Calculations on an interstitial H atom paired with a Li-for-Ga substitution (H_{i}–Li_{Ga}) in β-gallium oxide (C2/m, no. 12) (charge 0, spin 1/2, on the Ga site with 4 O at a mean 1.84 Å, about C1 symmetry, nucleus: Ga with 4 O at 1.82 to 1.86 Å, 3.3 Å from the atom with the most spin) with DD-PBE0 on HSE06 geometries yield a ⁶⁹Ga quadrupole coupling constant of 17.1 MHz and a ∫(ρ↑ − ρ↓) dV over the atom's Voronoi cell of -0.002 electrons.

Calculations on a Ga atom (neighbours O at 1.84, 1.84 and 1.94 Å; H at 1.54 Å; nearest metal Ga at 2.96 Å; 1.54 Å from the defect) at an O vacancy holding one H (charge -1; as H on metal; the missing O was bonded to 3 Ga; nearest metals Ga at 1.8 Å, Ga at 1.8 Å, Ga at 1.9 Å, Zn at 3.6 Å and Ga at 3.6 Å) in amorphous gallium-zinc oxide (5:1 Ga:Zn) with r²SCAN ΔSCF (remark: not checked against measurements; a learned potential made the glass; metals trap two of the electrons; without the cell's charged background, about 0.2 eV higher per unit of positive charge) yield a Ga 2p core-level binding energy shift relative to the Ga average in the defect-free film of -0.39 eV.

Calculations on a Zn atom (bonded to 4 O; 3.96 Å from the defect) at an O vacancy (charge 0; the missing O was bonded to 2 Ga and 2 Zn; nearest metals Ga at 1.2 Å, Ga at 1.6 Å, Zn at 2.4 Å, Zn at 2.4 Å and Zn at 3.4 Å) in amorphous gallium-zinc oxide (1:1 Ga:Zn) with r²SCAN (remark: such values missed their lab check; a learned potential made the glass) yield a nuclear quadrupole coupling constant C_Q of ⁶⁷Zn of 28.9 MHz and a quadrupole asymmetry parameter η of 0.69.

With GGA-PBEsol, we obtain for the band of the O-H stretch of hydrogen-bonded OH bonded to Si (the 3rd highest in wavenumber of 3 such; one mode per cell) at the reacting site before the step O-H* + (O)2Hf(NEtMe)2* → (O)3Hf(NEtMe)* + HNEtMe (earlier: Hf(NEtMe)4 binds at O-H and loses NEtMe as HNEtMe, then the grafted group loses NEtMe as HNEtMe to another O-H) on OH-terminated amorphous SiO2 (4.1 OH nm⁻²) (1.5 nm² cell) (remark: one small patch, and a learned potential made the glass) an average interatomic distance in the bonds that stretch of 1.001 Å.

Calculations on an extra Ba atom in amorphous Si2N2O (charge +2, Fermi level at mid-gap, mean over cells' lowest sites) with DD-PBE0 on r²SCAN geometries (remark: not checked against measurements; a learned potential made the glass) yield a solution energy relative to a free Ba atom of -3.64 eV.

With r²SCAN, we obtain for S interstitial migration in zinc-blende indium phosphide (path: the lowest for long-range travel, charge 0) a migration energy ΔEm of 0.90 eV.

With r²SCAN, we obtain for an O atom (bonded to 2 Ga and 1 Zn; 3.68 Å from the defect) at interstitial H (charge -1; as a hydroxyl; nearest metals Zn at 2.4 Å, Ga at 2.4 Å, Ga at 2.4 Å, Zn at 2.5 Å and Ga at 2.6 Å) in amorphous gallium-zinc oxide (2:1 Ga:Zn) (remark: such values missed their lab check; a learned potential made the glass; metals trap two of the electrons; includes a lasting rearrangement of the glass) a ¹⁷O NMR quadrupolar coupling parameter C_Q of 5.73 MHz and a quadrupole asymmetry parameter η of 0.39.

With rev-vdW-DF2, we obtain for the reaction Pt(CH3)2(cod)(g) + 10 H2O(g) → Pt(s) + 10 CO(g) + 19 H2(g) (cod: 1,5-cyclooctadiene) (remark: this method missed its lab check, putting depositions too far uphill) a reaction energy (electronic) of 17.60 eV, a reaction free energy at 200 °C with each gas at 1 bar of 2.28 eV, a reaction free energy at 300 °C with each gas at 1 bar of -0.08 eV and a reaction free energy at 400 °C with each gas at 1 bar of -2.48 eV.

Calculations on an extra B atom in amorphous TaC (relaxed from the largest voids, mean over sites) with r²SCAN (remark: a learned potential made the glass) yield a B Bader charge in the transition state for the lowest-barrier migration hop of 0.92 e, a B Bader volume in the transition state for the lowest-barrier migration hop of 6.3 Å³, a magnetic moment of B at the saddle point of the lowest-barrier hop of 0 μB and a NN distance of B (saddle point, lowest-barrier hop) of 1.55 Å.

With r²SCAN, we obtain for amorphous indium gallium zinc oxide (In:Ga:Zn = 3:1:2 in atomic ratio) with interstitial fluorine (charge -1, as a fluoride ion, with F bonded to In at 2.27 Å, In at 2.28 Å, In at 2.44 Å) (remark: a learned potential made the glass) a maximum harmonic wavenumber ν̃_max of the defect atoms, host held fixed of 309 cm-1 and a net charge on that F (Bader partitioning) of -0.81 e.

With r²SCAN + T-matrix and Boltzmann transport, we obtain for a Co-for-Zn substitution (Co_{Zn}) in indium gallium zinc oxide (ZnInGaO4) (R3m, no. 160) (ordered model, charge +1, 4 unpaired electrons, no free-carrier scattering, 1e20 defects/cm³, averaged over directions) (remark: this method missed its lab check on dopants that give free carriers; leaves out scattering by the defect's spin or reorientation; the change in the bonds probably reaches beyond the atoms calculated; the real, disordered material conducts heat much less well) a κ_lat at 300 K with the defects modeled as pure mass disorder of 23.9 W/(m K).

Calculations on an interstitial Ir atom (Ir_{i}) in wurtzite gallium nitride (charge 0, spin 1/2, about Cs symmetry, nucleus: Ir with 3 N at 1.99 to 2.44 Å and 5 Ga at 2.21 to 2.58 Å, part of the defect and with the most spin) with PBEsol on HSE06 geometries (remark: transition-metal guests' couplings missed their lab check; much of the isotropic part may be the PAW potential's error; the PAW potential made test molecules' isotropic parts too large; the orbital term is left out, and may be large; the isotropic part lacks core polarization) yield an isotropic ¹⁹³Ir hyperfine coupling a of -35.7 MHz.

With B3LYP-D4/C-PCM, we obtain for the second transition state in the aqueous cleavage of the Si-C bond of SiF3-CF3 (a cluster model of a low-k film, as made or after a plasma) by F⁻ (3 further explicit waters, etchant at 1 mol/L, associative path; at this point: Si-O forms) a Si-C bond distance (bond to the leaving group) of 1.976 Å, an imag. freq. (abs. value) of 74 cm-1, a length of the forming Si–O bond of 3.131 Å and an entering group–reaction centre–leaving group angle of 93 deg.

With rev-vdW-DF2, we obtain for the reaction Mo(NH2)(PF3)* → Mo(NH)(PF3)* + H* on Mo/N-terminated β-Mo2N(001) (remark: this method puts whole depositions too far uphill) a reaction energy E_rxn, non-interacting separate adsorbates of -0.02 eV.

Calculations on a Zn atom (bonded to 4 O; 3.91 Å from the defect) at an O vacancy (charge +2; the missing O was bonded to 2 Ga and 1 Zn; nearest metals Ga at 1.7 Å, Ga at 2.3 Å, Zn at 2.5 Å, Ga at 3.4 Å and Zn at 3.7 Å) in amorphous oxide with a metal composition of In:Ga:Zn = 2:3:1 with r²SCAN (remark: such values missed their lab check; a learned potential made the glass; includes a lasting rearrangement of the glass) yield a nuclear quadrupole coupling constant C_Q of ⁶⁷Zn of 26.5 MHz and a quadrupole asymmetry parameter η of 0.86.

With optB88-vdW, we obtain for tungsten diselenide (WSe2) (P63/mmc, no. 194) (2H polytype, in tension along [0001], other stresses relaxed) a true tensile stress at 12.5% strain of 1.55 GPa and a true tensile stress at 15% strain of 1.50 GPa.

With transition-state theory on ωB97M-V//r²SCAN+rVV10, we obtain for the reaction O-H* + ZnEt2 → O-ZnEt* + C2H6 (first ligand exchange) on hydroxylated m-ZrO2(-111) surface bearing 2.3 terminal and 2.3 bridging OH plus 2.3 H2O per nm² (1.33 nm² cell) (remark: r2SCAN+rVV10 missed its lab check on barriers; other bonds change too) a log10 of the rate constant in s⁻¹ from the adsorbed state at 100 °C of 5.9, a log10 of the rate constant in s⁻¹ from the adsorbed state at 200 °C of 7.5, a log10 of the rate constant in s⁻¹ from the adsorbed state at 300 °C of 8.5 and a log10 of the rate constant in s⁻¹ from the adsorbed state at 400 °C of 9.2.

With r²SCAN, we obtain for an O atom (of a hydroxyl; neighbours Ga at 1.96 Å (which has 5 O), Ga at 2.20 Å (6 O), In at 2.34 Å (4 O); H at 0.970 Å; 0.97 Å from the defect) at interstitial H (charge -1; as a hydroxyl; nearest metals Ga at 2.3 Å, Ga at 2.7 Å, Ga at 2.7 Å, Ga at 2.7 Å and In at 2.8 Å) in amorphous indium-gallium oxide (1:5 In:Ga) (remark: such values missed their lab check; a learned potential made the glass; metals trap two of the electrons, and in HSE06 such forms are almost never as stable as charge +1; includes a lasting rearrangement of the glass; the sign means little, as η is near 1) a ¹⁷O NMR quadrupolar coupling parameter C_Q of -5.87 MHz and a quadrupole asymmetry parameter η of 0.89.

With LAK on r²SCAN geometries, we obtain for an H atom (neighbours Ga at 1.65 Å (which has 3 O), Zn at 1.94 Å (3 O); nearest O at 2.70 and 2.75 Å) at an O vacancy holding one H (charge 0; as H on metal; the missing O was bonded to 1 Ga and 3 Zn; nearest metals Zn at 1.7 Å, Zn at 2.0 Å, Zn at 2.1 Å, Ga at 2.2 Å and Zn at 3.3 Å) in amorphous gallium-zinc oxide (1:2 Ga:Zn) (remark: not checked against measurements; a learned potential made the glass; this form is never the stable one in HSE06) a one-third of the trace of the ¹H hyperfine tensor of 70 MHz, an A_min(¹H) (hyperfine principal value of smallest magnitude) of 60.0 MHz, an intermediate-magnitude principal value of the ¹H hyperfine tensor of 60.0 MHz and a ¹H hyperfine interaction along the principal axis of strongest coupling of 91.0 MHz.

Calculations on a surface Hf atom (bonded to 6 O, and to O of the adsorbate; 4.0 Å below the adsorbate-free surface's top heavy atom) beside intact adsorbed acetylacetone (enol) on amorphous HfO2 with 6.7 F atoms/nm² (coverage 0.84 per nm²) with HSE06 ΔSCF on r²SCAN+rVV10 geometries (remark: its lab check passed, but had no case like this; one small patch, and a learned potential made the glass; the surface is metastable, as it has a lower form; its calibration, in a metal, may not carry over; less sure for a transition metal in a compound) yield a binding energy Eb of the hafnium 4f7/2 level with respect to the vacuum level of the surface without adsorbates (calibrated to one measured line) of 21.92 eV.

Calculations on atomic N on the (110) surface of GaAs whose topmost Ga and As atoms each carry one OH and one H, respectively (coverage 0.74 per nm²) with rev-vdW-DF2//r²SCAN+rVV10 (remark: not checked against measurements; the surface is metastable, as it has a lower form; at best metastable, as a reacted form is lower in r2SCAN+rVV10; a bond of the surface opens) yield an adsorbate binding energy Eb (more negative = stronger binding) of -3.57 eV and an adsorption energy referenced to half a gas-phase N2 molecule of 1.59 eV.

With LAK on r²SCAN geometries, we obtain for a Zn atom (bonded to 4 O; 3.11 Å from the defect) at an O vacancy (charge 0; the missing O was bonded to 3 In; nearest metals In at 1.6 Å, In at 2.0 Å, In at 2.4 Å, Zn at 3.1 Å and In at 3.5 Å) in amorphous indium-zinc oxide (2:1 In:Zn) (remark: such values missed their lab check; a learned potential made the glass; the sign means little, as η is near 1) a nuclear quadrupole coupling constant C_Q of ⁶⁷Zn of 17.4 MHz.

Calculations on a Zr-for-Al substitution paired with a Zr-for-Al substitution (Zr_{Al}–Zr_{Al}) in corundum (alumina) (in its lowest form at each charge) with HSE06 (remark: not checked against measurements) yield a V_rel (q = +1, EF = VBM) of 22.0 Å³ and a relaxation volume in charge state +1 with the Fermi level at the conduction band minimum of 30.2 Å³.

With LAK + defect scattering theory, we obtain for a missing Al atom paired with an interstitial C atom (v_{Al}–C_{i}) in Al2Ti (Cmmm, no. 65) (vacancy on the 2d Al site, in a hole beside the vacant site, with the a axis shorter than b) (remark: not checked against measurements; probably only metastable against splitting into two defects) an average residual resistivity per at.% over crystal directions, dilute limit of 15.8 μΩ cm per at.%.

With rev-vdW-DF2, we obtain for the dissociative step SiH2SiH2* → 2 SiH2* on the Si-terminated Mo3Si(110) slab precovered to 5.9 O nm⁻² (1.35 nm² cell) (remark: this method missed its lab check on clean surfaces' barriers; the layer rearranges into a higher form than its reference, and a lower one may exist; the saddle has no imaginary mode on a rigid slab) a reverse activation barrier from the separately adsorbed products of 0.52 eV.

With DLPNO-CCSD(T)/CBS//B3LYP-D4 plus ωB97M-V/SMD solvation, we obtain for the aqueous-phase hydrolysis of the Si-O linkage by water in the Si(OH)2F-OSiH3 cluster representing SiO2 (1 further explicit water, in pure water, associative path) (remark: this method missed its lab check) an overall free-energy barrier ΔG‡ (25 °C, largest climb from the reactants or any earlier minimum) of 91.4 kJ mol⁻¹ and a log10(k_Eyring/s⁻¹) per bond at 25 °C in pure water of -3.2.

Calculations on a free-standing (110) nanofilm (thickness 4.01 nm) of ruthenium aluminide (RuAl) (Pm-3m, no. 221) (19 atomic layers) with RPBE on rescaled r²SCAN geometries (remark: this method missed its lab check on elements' work functions) yield an electron work function of 4.59 eV.

Calculations on an α-In2Se3-type monolayer of Al2Se3 (relaxed from a polar start, fourfold metal below and sixfold above) with r²SCAN+rVV10 (remark: not checked against measurements) yield a shortest Al-Se bond distance (Al coordination number 4) of 2.30 Å, a largest Al-Se separation within the 4-atom coordination shell of Al of 2.43 Å, a shortest Al-Se bond distance (Al coordination number 6) of 2.48 Å and a largest Al-Se separation within the 6-atom coordination shell of Al of 2.68 Å.

Calculations on the AlClI2* → AlI2* + Cl* step on Al-terminated D0₂₃-ZrAl3(110) with harmonic transition-state theory on optB88-vdW//rev-vdW-DF2 (remark: the same calculation in rev-vdW-DF2 missed its lab check on barriers) yield a log10 k_fwd (s⁻¹) at 200 °C of 11.7, a log10 k_fwd (s⁻¹) at 300 °C of 11.9, a log10 k_fwd (s⁻¹) at 400 °C of 12.0, a lg(k_rev/s⁻¹) at 300 °C, site-normalised, unit coverages of 11.0 and a log10 of the reactive sticking coefficient at 300 °C of 0.0.

Calculations on a single Mn adatom at a close-packed step of Al(100) with RPBE (remark: the adatom is metastable, as it's lower once it enters or rearranges the surface) yield a total-energy difference, adatom at the base of the step minus adatom on the terrace of -0.252 eV.

Calculations on Co(CH2CHCH2)(CO)3(g) + 9/2 O2(g) -> Co(s) + 6 CO2(g) + 5/2 H2(g) with rev-vdW-DF2 (remark: this method missed its lab check, putting depositions too far uphill) yield a reaction energy (electronic) of -18.98 eV, a reaction free energy at 200 °C with each gas at 1 bar of -20.62 eV, a reaction free energy at 300 °C with each gas at 1 bar of -20.90 eV and a reaction free energy at 400 °C with each gas at 1 bar of -21.19 eV.

Calculations on an In atom (bonded to 5 O at 2.04 to 2.23 Å) (the higher in coupling of 2 such) in amorphous indium-zinc oxide (5:1 In:Zn) (defect-free, quenched sample 5) with r²SCAN with semicore states (remark: such values missed their lab check, which had only other elements; a learned potential made the glass) yield a quadrupole coupling constant C_Q of ¹¹⁵In of 142 MHz.